DFT results

At the SevenNet-0 (machine-learned potential) level, Na4Ta3NbO12 (Im-3m) shows a ΔH_f of -2.61 eV per atom.
According to rev-vdW-DF2, B6NP5 (P3m1) (remark: doubtful: it includes the strain energy of another functional's geometry) has a ΔH_f of -0.35 eV per atom.